Simulation summary

amorphous InGaZnO4 cooled from the melt at 270 K/ps, In atom (bonded to 5 O at 2.04 to 2.27 Å), no defects, quench #3 by DFT (r2SCAN) (remark: such values missed their lab check, which had only other elements; a learned potential made the glass; the sign means little, as η is near 1) => ¹¹⁵In NMR quadrupolar coupling parameter C_Q 245 MHz, EFG tensor asymmetry 0.98